aluminum (Al) (Fm-3m), freestanding (111) thin film (t = 1.15 nm), 5 layers of atoms, upper face decorated with ordered hydrogen adatoms at an areal density of 7.3 nm⁻² by r2SCAN meta-GGA (remark: the adsorbed layer is unstable against desorbing as molecules) → z(H) − z(highest film atom) 0.95 angstrom, minimum distance between adsorbed H and its nearest Al neighbor 1.90 angstrom
rhodium metal (Rh) (Fm-3m), freestanding (111) thin film (t = 1.1 nm), 5 layers of atoms, upper face decorated with ordered hydrogen adatoms at an areal density of 8 nm⁻² by r2SCAN meta-GGA (remark: magnetic here, unlike the bulk, perhaps spuriously) → z(H) − z(highest film atom) 0.95 angstrom, minimum distance between adsorbed H and its nearest Rh neighbor 1.82 angstrom
MoP (P-6m2), free-standing 0.8 nm thick (0001) film, 5 atomic layers, both faces Mo-terminated, with 5.5 H atoms/nm² adsorbed in an ordered layer on the top face by r2SCAN meta-GGA (remark: magnetic here, unlike the bulk, perhaps spuriously) → z(H) − z(highest film atom) 0.72 angstrom, minimum distance between adsorbed H and its nearest Mo neighbor 2.02 angstrom
Mo (Im-3m), free-standing 1.12 nm thick (110) film, 5 atomic layers, with 7.1 H atoms/nm² adsorbed in an ordered layer on the top face by r2SCAN meta-GGA → z(H) − z(highest film atom) 1.05 angstrom, minimum distance between adsorbed H and its nearest Mo neighbor 1.95 angstrom